{"compound": "amorphous Ga-Zn-O with Ga:Zn = 1:1", "system": "Ga atom (bonded to 4 O; 3.88 Å from the defect) at an O vacancy holding two H (charge 0; as two H on metals; the missing O was bonded to 2 Ga and 1 Zn; nearest metals Ga at 1.7 Å, Ga at 2.0 Å, Zn at 2.4 Å, Zn at 3.0 Å and Zn at 3.3 Å)", "method": "HSE06 on r2SCAN geometries", "remark": "such values missed their lab check; a learned potential made the glass", "⁷¹Ga quadrupolar coupling constant C_Q [MHz]": 14.9}
{"compound": "amorphous In-Ga-O with In:Ga = 1:5", "system": "Ga atom (bonded to 4 O; 3.05 Å from the defect) at interstitial H (charge -1; as H on metal; nearest metals Ga at 1.9 Å, In at 1.9 Å, Ga at 3.0 Å, Ga at 3.2 Å and Ga at 3.5 Å)", "method": "LAK on r2SCAN geometries", "remark": "such values missed their lab check; a learned potential made the glass; usually not the lowest form at this charge", "⁷¹Ga quadrupolar coupling constant C_Q [MHz]": -18.9}
{"compound": "amorphous In-Ga-O with In:Ga = 1:2", "system": "Ga atom (with a share of the trapped electrons; neighbours O at 1.84, 1.89 and 1.94 Å; nearest metal In at 2.74 Å; 1.8 Å from the defect) at an O vacancy (charge 0; the missing O was bonded to 2 In and 1 Ga; nearest metals In at 1.8 Å, Ga at 1.8 Å, In at 2.5 Å, Ga at 3.6 Å and Ga at 3.6 Å)", "method": "r2SCAN meta-GGA", "remark": "such values missed their lab check; a learned potential made the glass", "⁷¹Ga quadrupolar coupling constant C_Q [MHz]": -15.4, "electric field gradient asymmetry parameter": 0.78}
{"compound": "Ga₂O₃ (amorphous)", "system": "Ga atom (bonded to 5 O; to 6 O without the defect; 3.64 Å from the defect) at interstitial H (charge -1; as a hydroxyl; nearest metals Ga at 2.5 Å, Ga at 2.6 Å, Ga at 2.9 Å, Ga at 3.2 Å and Ga at 3.2 Å)", "method": "LAK on r2SCAN geometries", "remark": "such values missed their lab check; a learned potential made the glass; it may ionize in a larger cell; metals trap two of the electrons", "⁷¹Ga quadrupolar coupling constant C_Q [MHz]": 18.0}
{"compound": "amorphous In-Ga-Zn-O (In:Ga:Zn = 1:4:1)", "system": "Ga atom (with a share of the trapped electrons; neighbours O at 1.90, 1.91 and 1.93 Å; nearest metal In at 2.68 Å; 3.85 Å from the defect) at interstitial H (charge -1; as a hydroxyl; nearest metals Ga at 2.5 Å, In at 2.7 Å, In at 2.8 Å, In at 3.2 Å and Ga at 3.2 Å)", "method": "r2SCAN meta-GGA", "remark": "such values missed their lab check; a learned potential made the glass; metals trap two of the electrons, and in HSE06 such forms are almost never as stable as charge +1", "⁷¹Ga quadrupolar coupling constant C_Q [MHz]": -20.0, "electric field gradient asymmetry parameter": 0.27}
{"compound": "amorphous Ga-Zn oxide (Ga:Zn = 5:1)", "system": "Ga atom (neighbours O at 1.88, 1.90, 1.94 and 1.97 Å; H at 1.74 Å; nearest metal Ga at 2.93 Å; 1.74 Å from the defect) at an O vacancy holding two H (charge 0; as two H on metals; the missing O was bonded to 3 Ga; nearest metals Ga at 1.7 Å, Ga at 1.9 Å, Ga at 2.1 Å, Zn at 2.9 Å and Ga at 3.0 Å)", "method": "HSE06 on r2SCAN geometries", "remark": "such values missed their lab check; a learned potential made the glass", "⁷¹Ga quadrupolar coupling constant C_Q [MHz]": 22.6, "electric field gradient asymmetry parameter": 0.43}
{"compound": "amorphous Ga-Zn oxide (Ga:Zn = 2:1)", "system": "Ga atom (bonded to 4 O; 3.13 Å from the defect) at an O vacancy holding two H (charge 0; as two H on metals; the missing O was bonded to 2 Ga and 1 Zn; nearest metals Ga at 1.7 Å, Ga at 1.9 Å, Zn at 2.0 Å, Zn at 3.0 Å and Ga at 3.1 Å)", "method": "LAK on r2SCAN geometries", "remark": "such values missed their lab check; a learned potential made the glass; the sign means little, as η is near 1", "⁷¹Ga quadrupolar coupling constant C_Q [MHz]": -12.7}